Compound; Space group; Case; Theory; Remark; Result
the reaction RhCl(CO)* → RhCl* + CO* on Si-terminated MnP-type RhSi(011) (axes b < a < c) precovered with 15.2 Si per nm²; -; 1.58 nm² cell; RPBE//rev-vdW-DF2; "this method puts whole depositions too far uphill; an adsorbed state may be short-lived; the surface itself rearranges"; ΔE_rxn (species adsorbed separately) 0.85 eV
a Ge dangling bond (backed by three Ge) near the interface of GeO2 on Ge(001); -; 1.5 Å into the Ge from interface 2, total charge 0, reaction: Ge• + H2O → Ge-OH + H; HISS; "one path at one site in one model; the end is hardly a minimum; the climb out of an intermediate well exceeds this barrier; more than one step, with one saddle converged; not checked against measurements"; reverse energy barrier 0.06 eV
cubic diamond (C); -; substitutional Ag atom, charge +1, spin 1, about C3v symmetry, nucleus: C with 4 C at 1.53 to 1.55 Å, 2.29 Å from the atom with the most spin, mean of 3 alike; r²SCAN on HSE06 geometries; -; Voronoi spin population of the atom 0.028 electrons
hydrogen-terminated 4H-SiC(0001) with one Si-H bond per top-layer Si atom; -; etch step (*C)3Si• + XeF2(g) → (*C)3SiF + XeF(g) (the dangling bond taking F from XeF2), A_cell = 0.98 nm²; r²SCAN+rVV10; "not checked against measurements; on the hexagonally stacked one of this polytype's two terraces"; "net energy change from isolated reactants to isolated products -4.09 eV; reaction energy ΔE_r (free reactants to adsorbed products, desorption excluded) -4.23 eV; energy required to desorb the volatile reaction product 0.13 eV"
amorphous InGaZnO_x (In/Ga/Zn molar ratio 1/1/2); -; "In atom (with a share of the trapped electrons; neighbours O at 2.09, 2.23, 2.23 and 2.42 Å; nearest metal Zn at 2.74 Å; 4.04 Å from the defect) at interstitial H (charge -1; as a hydroxyl; nearest metals Zn at 2.2 Å, In at 2.4 Å, Zn at 2.4 Å, Zn at 2.7 Å and Zn at 3.0 Å)"; r2SCAN; "a learned potential made the glass; it may ionize in a larger cell; metals trap two of the electrons, and in HSE06 such forms are almost never as stable as charge +1"; sphere-projected s population difference for the same atom (defective minus defect-free) 0.17
V2AlC; P63/mmc; Cr migration by the vacancy mechanism, on Al's site, paired with a vacancy of Al; RPBE on r²SCAN geometries; the same calculation in r2SCAN missed its lab check; extrinsic diffusion activation energy (fixed vacancy concentration) 0.99 eV
product complex of the gas-phase abstraction Ru(EtCp)2 + F → Ru(cyclo[C(CHCH3)CHCHCHCH])(EtCp) + HF; -; spin doublet; ωB97M-V//ωB97X-D3(BJ); not checked against measurements; enthalpy change from the free reactants at 298 K -213.7 kJ/mol
GaN; -; complex formed by substitutional Fe on the Ga site and a Ga-site vacancy, spin state with total moment 3 μB for defect charge +1 and 2 μB for defect charge 0; HISS; "the spin is unsure; may be a broken-symmetry spin state; such values missed their lab check"; "relaxation energy in charge state +1, from the equilibrium geometry of charge state 0 0.71 eV; mean number of phonons emitted (Huang–Rhys factor) on relaxing in charge state +1 from the charge 0 geometry 17; effective vibrational quantum ħΩ at charge +1 along the generalized coordinate Q between charge states +1 and 0 36 meV; relaxation energy in charge state 0, from the equilibrium geometry of charge state +1 0.58 eV; mean number of phonons emitted (Huang–Rhys factor) on relaxing in charge state 0 from the charge +1 geometry 14; effective vibrational quantum ħΩ at charge 0 along the generalized coordinate Q between charge states +1 and 0 36 meV"
Cu in place of one Ti atom 3.8 Å below the Si/Ti-terminated Ti5Si3(0001) surface; -; -; RPBE on rescaled rev-vdW-DF2 geometries; the same calculation in rev-vdW-DF2 missed its lab check on pure metals; Cu_Ti defect formation energy with chemical potentials from solid Cu and solid Ti 1.42 eV
amorphous In-Ga-Zn oxide (In:Ga:Zn = 2:3:1); -; "O atom (bonded to 1 In and 2 Ga; 2.37 Å from the defect) at interstitial H (charge -1; as H on metal; nearest metals Ga at 1.5 Å, Ga at 2.5 Å, Ga at 2.7 Å, In at 2.9 Å and In at 3.2 Å)"; r2SCAN; "not checked against measurements; a learned potential made the glass; usually not the lowest form at this charge; without the cell's charged background, about 0.2 eV higher per unit of positive charge; with the core hole its sign may differ"; "initial-state contribution to the O 1s binding energy shift from the average over O atoms in the defect-free film 0.02 eV; O 1s binding energy shift without final-state effects, relative to the same atom in the absence of the defect -0.05 eV"
amorphous gallium zinc oxide with an atomic Ga:Zn ratio of 5:1; -; Ga atom (bonded to 4 O at 1.79 to 1.89 Å) (the lower in coupling of 2 such), sample 3, generated by quenching, no defect introduced; LAK on r²SCAN geometries; "such values missed their lab check; a learned potential made the glass"; C_Q(⁷¹Ga) -25.2 MHz
Y2O3; Ia-3; bixbyite-type structure, in shear on (011) along [100], other stresses relaxed; r2SCAN; -; "E_strain at shear strain γ = 21% 148.9 meV per atom; E_strain at shear strain γ = 22.8% 174.9 meV per atom; E_strain at shear strain γ = 24.5% 203.4 meV per atom"